According to r²SCAN, a neutral Mo-on-Ta antisite in TaMoCo4Pt2 (Amm2) (32-atom cell, from the pure elements) has an energy of formation of 1.3 eV.

At the r2SCAN+D3(BJ)-ATM level, a neutral missing tantalum atom (VTa) (site 4 of 5) in Ta₇Mo (Pmmm) (in the molybdenum-rich limit, using a cell of 32 atoms) shows an energy of formation of 3.8 eV.

At the vdW-DF level, NbWS₃Se (P1) shows a DOS within ~0.4 eV of EF of 0.469 states/eV per atom.

At the HSE level, MgCdHg2Se4 (P-1) (remark: doubtful: it includes the strain energy of another functional's geometry) shows an E_mix (ref. MgHgSe₂ and CdHgSe₂, both C2/c) of -0.287 meV per atom.

According to mBEEF, a neutral Pt vacancy (site 4 of 4) in NbPt9Zn2 (P4/mmm) (24-atom cell) has a DOS within ~0.4 eV of EF of 0.599 states/eV per atom.

According to HISS, BaScAuSe₃ (0 1 0) (P2₁/m) (4.1 Å thick film) has an ionization potential (IP) of 6.1 eV.

At the HISS level, Sn substituting for Pt in Pt2Si (I4/mmm) (1 in 16) shows a DOS within ~0.4 eV of EF of 0.247 states/eV per atom.

According to r2SCAN+rVV10, SrBiFeTiO₆ (R3) (remark: not the ground state) has a calculated maximum gap around the Fermi energy of 1.604 eV and a calculated ε(lowest unoccupied) − ε(highest occupied) of 1.604 eV.

At the PBEsol+D3 level, MgZn₂N₂ (101̄1) (P3̄m1) (7.7 Å thick film) shows an ionization potential (IP) of 3.8 eV.

At the GGA-PBEsol level, a neutral missing nitrogen atom (VN) (next to 3 Y and 3 Zr) in Y₂Zr₂N₃ (P1̄) (calculated in a cell of 35 atoms) shows a DOS within ~0.4 eV of EF of 0.463 states/eV per atom.

According to HSE, a (001) slab of SrPd₄Bi₂ (about 11 Å thick, orientation given in the ordered crystal's axes, with tin in place of the outermost bismuth) has a calculated Eg of 0.0 eV.

According to GGA-PBEsol, silicon incorporated on the arsenic sublattice (SiAs) (9-fold site) in CaPd₆As₄ (P6̄m2) (1-in-12 replacement) has a DOS within ~0.4 eV of EF of 0.518 states/eV per atom.

According to HSE12, a (112̄0) slab of barium hexafluoronickelate(IV) (ca. 11 Å thick, outermost fluorine exchanged for bromine) (remark: doubtful: the run may have ended in a false, metastable or unconverged electronic or spin state) has a net magnetic moment μ of 0.2 μ_B/atom.

At the r²SCAN level, Y₃ScSb₃Te (Amm2) shows a ρ_calc of 5.801 g/cm3, an average distance from each atom to its closest neighbor of 3.016 Å, an a-axis lattice constant of 4.336 Å, a lattice parameter b of 12.24 Å, a cell parameter along the c axis of 8.677 Å and a Sc–neighbour distance averaged over the 6 closest atoms of 3.010 Å.

According to GAM, ordered GaP₀.₂As₀.₆Sb₀.₂ (112̄0) (R3m) (8.1 Å thick film) has an electron affinity of 3.7 eV.

At the GGA-PBEsol level, a neutral missing selenium atom (VSe) in a sheet of Ni₅SiSe₂ (32-atom supercell, elemental reference states) shows an energy of formation of 2.1 eV.